Simulation summary

According to optB88-vdW//r²SCAN+rVV10, the reaction Ru(tmm)(CO)3 → C7H5O3Ru* + H* (by C-H scission; Ru(tmm)(CO)3 = tricarbonyl(trimethylenemethane)ruthenium) at a full inhibitor layer of pentanenitrile (bound by BuCN → C5H8N* + ½ H2; 2.5 per nm²), less one molecule per cell, on clean ruthenium (0001) surface (1.57 nm² cell) (remark: not checked against measurements) has an energy of the transition state with respect to the separated reactants of -2.29 eV, an activation energy Ea referenced to the adsorbed state of 0.52 eV, a TS energy on the inhibited surface relative to that on the uninhibited surface, each at its best site of 0.43 eV and a ΔE_rxn (separated reactants → adsorbed products) of -2.72 eV.